Calculated properties

| Crystal | Symmetry | System | Functional | Directionally averaged lattice thermal conductivity κ_l at 300 K from the phonon BTE with PBEsol force constants [W/m-K] | PBEsol Boltzmann-transport lattice thermal conductivity κ_l along the lowest-κ direction at 300 K [W/m-K] | Ratio of highest to lowest directional lattice thermal conductivity at 300 K from the Boltzmann transport equation with PBEsol | Mean relative phonon linewidth at 300 K (BTE, PBEsol) [%] | κ_C/(κ_P + κ_C) at T = 300 K (PBEsol phonon BTE) [%] |
|---|---|---|---|---|---|---|---|---|
| chalcopyrite MgSiAs2 | I-42d | temperature: 300 | Boltzmann equation in PBEsol | 11.41 | 10.85 | 1.08 | 0.71 | 1.13 |